{"formula": "AgV₃O₈", "sg": "P2₁/m, No. 11", "case": "(001) surface, top layer Ag, then O, from the bulk band edges", "xc": "HSE06 hybrid DFT", "VBM depth below vacuum [eV]": 7.17}
{"formula": "In₂TiO₃", "sg": "Pnma, No. 62", "case": "(101) surface, top layer In, then In and O, from the bulk band edges", "xc": "r2SCAN+U", "VBM depth below vacuum [eV]": 4.68}
{"formula": "MgRu₂O₆", "sg": "P4₂/mnm, No. 136", "case": "(110) surface, top layer 2 O, then O, from the bulk band edges", "xc": "HSE06 hybrid DFT", "VBM depth below vacuum [eV]": 7.85}
{"formula": "Zn2Si2As3P", "sg": "C2", "case": "(11-1) surface, ending in ZnAs over SiAs, from the bulk band edges", "xc": "r2SCAN meta-GGA", "VBM depth below vacuum [eV]": 5.26}
{"formula": "CdZnGe2P4", "sg": "I-4", "case": "(100) surface, ending in 2 P over CdZnGe2, from the bulk band edges", "xc": "r2SCAN meta-GGA", "VBM depth below vacuum [eV]": 5.32}
{"formula": "SrCu2S2", "sg": "Pnma", "case": "(001) surface, ending in SrS over Cu, from the bulk band edges", "xc": "HSE06 hybrid DFT", "VBM depth below vacuum [eV]": 3.58}
{"formula": "CaGa2S4", "sg": "Fddd", "case": "(001) surface, ending in half a plane of Ca over S, Ga2S2, S and Ca, from the bulk band edges", "xc": "HSE06 hybrid DFT", "VBM depth below vacuum [eV]": 5.47}
{"formula": "CuTe₂I", "sg": "P2₁/c, No. 14", "case": "(001) surface, top layer I, then 2 Te, from the bulk band edges", "xc": "r2SCAN+rVV10", "VBM depth below vacuum [eV]": 5.34}
{"formula": "AgCuGa₂O₄", "sg": "P6̄m2, No. 187", "case": "(112̄0) surface, top layer AgCuGa₂O₄, then AgCuGa₂O₄, from the bulk band edges", "xc": "HSE06 hybrid DFT", "VBM depth below vacuum [eV]": 5.29}
{"formula": "BiMg₂O₂(PO₄)", "sg": "Cmcm, No. 63", "case": "(010) surface, top layer half a layer of O, then BiMg₂, from the bulk band edges", "xc": "HSE06 hybrid DFT", "VBM depth below vacuum [eV]": 5.66}
{"formula": "Ag3SbF12", "sg": "P-1", "case": "(001) surface, ending in F over 2 F, from the bulk band edges", "xc": "r2SCAN meta-GGA", "VBM depth below vacuum [eV]": 8.48}
{"formula": "Mg₂SnSiP₄", "sg": "I4̄, No. 82", "case": "(101) surface, top layer half a layer of P, then Mg, P and Sn, from the bulk band edges", "xc": "HSE06 hybrid DFT", "VBM depth below vacuum [eV]": 5.31}
{"formula": "CaB₂C₂", "sg": "I4/mcm, No. 140", "case": "(101) surface, top layer B, then C, from the bulk band edges", "xc": "HSE06 hybrid DFT", "VBM depth below vacuum [eV]": 4.60}
{"formula": "BaSi₆ON₈", "sg": "Imm2, No. 44", "case": "(110) surface, top layer half a layer of Ba, then N, from the bulk band edges", "xc": "HSE06 hybrid DFT", "VBM depth below vacuum [eV]": 5.52}
{"formula": "Sr2Cu3O5", "sg": "Immm", "case": "(001) surface, ending in Cu over O, from the bulk band edges", "xc": "HSE06 hybrid DFT", "VBM depth below vacuum [eV]": 5.84}
{"formula": "Ge₄Se₃S", "sg": "P1̄, No. 2", "case": "(001) surface, top layer Ge, then Ge and 2 Se, from the bulk band edges", "xc": "HSE06 hybrid DFT", "VBM depth below vacuum [eV]": 5.01}
{"formula": "GeSiS4", "sg": "I-4", "case": "(110) surface, ending in half a plane of Ge over S, from the bulk band edges", "xc": "HSE06 hybrid DFT", "VBM depth below vacuum [eV]": 7.20}
{"formula": "RbY(SeO₃)Cl₂", "sg": "P1̄, No. 2", "case": "(011) surface, top layer Cl, then O, from the bulk band edges", "xc": "r2SCAN meta-GGA", "VBM depth below vacuum [eV]": 7.66}
{"formula": "GaAlTeO6", "sg": "P42nm", "case": "(101) surface, ending in O over Ga, O, O and Te, from the bulk band edges", "xc": "r2SCAN meta-GGA", "VBM depth below vacuum [eV]": 7.38}
{"formula": "CsGdS2", "sg": "R-3m", "case": "(10-14) surface, ending in S over CsGd, from the bulk band edges", "xc": "HSE06 hybrid DFT", "VBM depth below vacuum [eV]": 4.97}
{"formula": "C₇H₇NO₅U", "sg": "P1̄, No. 2", "case": "(001) surface, top layer 2 H, then H, from the bulk band edges", "xc": "HSE06 hybrid DFT", "VBM depth below vacuum [eV]": 6.56}
{"formula": "Ca₃Cu₂O₄Cl₂", "sg": "I4/mmm, No. 139", "case": "(001) surface, top layer Cl, then Ca, from the bulk band edges", "xc": "HSE06 hybrid DFT", "VBM depth below vacuum [eV]": 6.82}
{"formula": "Cu5Sc5O13", "sg": "P1", "case": "(211) surface, ending in O over 3 O, from the bulk band edges", "xc": "r2SCAN meta-GGA", "VBM depth below vacuum [eV]": 4.95}
{"formula": "Ti3SnO8", "sg": "Immm", "case": "(001) surface, ending in 2 O over Ti3SnO4, from the bulk band edges", "xc": "HSE06 hybrid DFT", "VBM depth below vacuum [eV]": 8.09}